Computed values

- vacancy-compensated Tm-doped Pca2₁ Hf0.5Zr0.5O2, Tm on 12.5% of cation sites and vacancies on 3.12% of O sites, relaxed lattice parameters and positions (zero stress), one Hf14Zr14Tm4O62 SQS, no configurational averaging: DFT-HSE06 (remark: not checked against measurements) Hill bulk modulus 202 GPa, Hill shear modulus 91 GPa
- ZrO2:(Ge,Sn) in the polar Pca2₁ phase, on 3.12% and 3.12% of cation sites respectively, relaxed lattice parameters and positions (zero stress), one Zr30GeSnO64 SQS, no configurational averaging: DFT-HSE06 (remark: not checked against measurements) Hill bulk modulus 180 GPa, Hill shear modulus 95 GPa
- monoclinic (P21/c) HfO2 with Ca on 3.12% of the cation sites and Mo on 3.12% of the cation sites, stress-free, one quasi-random Hf30CaMoO64 cell: r2SCAN+rVV10 (remark: not checked against measurements) Hill bulk modulus 178 GPa, Hill shear modulus 100 GPa